formula & space group & case & method & remark & result \\
\hline
ordered Hf$_{0.5}$Zr$_{0.5}$O$_2$ & P-4m2 & - & HSE06@PBE & - & computed energy gap 6.27 eV \\
ordered In$_{1.5}$Al$_{0.5}$O$_3$ & R-3 & 12% unlike-species pairs, R3 ordering & DFT-PBEsol & doubtful & hole effective mass (harmonic mean over directions) 1.375 m₀ \\
ordered Sc$_{0.6}$Al$_{0.2}$Ga$_{0.2}$N & Cm & - & PET-OMat-S (machine-learned potential) & without LO-TO splitting & highest-frequency Γ mode without LO–TO splitting 688 cm-1 \\
GeSi2N4 & P21/m & +1% biaxial strain in the (100) plane, other dimensions held & GFN1-xTB (tight binding) & - & energy difference ΔE with respect to the unstrained lattice 2.911 meV/atom; mean in-plane stress (negative in compression) 3.914 GPa \\
ilmenite-type SnMnO$_3$ & - & - & DFT (LDA) & not the ground state; doubtful & mean density of states in a window of roughly ±0.2 eV centred on E$_F$ 0.056 states/eV per atom; spin polarization near the Fermi level 82.15 % \\
ordered Ba$_{0.5}$Sr$_{0.5}$GeO$_3$ & P4/mmm & - & DFT (r2SCAN) & - & computed smallest direct gap 0.860 eV \\
ordered Cd$_{0.25}$Zn$_{0.75}$S & P3m1 & - & SCAN & doubtful: it includes the strain energy of another functional's geometry & heat of formation -0.91 eV atom⁻¹ \\
gallium(III) antimonide & I-4m2 & - & DFT-PBEsol & - & volume 22.8 Å^3/atom \\